First-principles data

With GGA-PBEsol, we obtain for the band of the skeletal bend at CH bonded to two C and Hf (the lower in wavenumber of 2 such; 2 modes per cell) at the reacting site before the step O-Hf(C5H5)(NMe2)(OH)* + H2O → O-Hf(C5H5)(OH)2* + HNMe2 (earlier: HfCp(NMe2)3 binds at O-H and loses NMe2 as HNMe2, then H2O replaces the grafted group's NMe2 with OH, releasing HNMe2) on hydroxylated α-cristobalite SiO2(101) (single silanols, 4.9 OH/nm²) (1.6 nm² supercell) (remark: not checked against measurements) an I_IR per cell (E ⊥ surface) of 1.7 km/mol.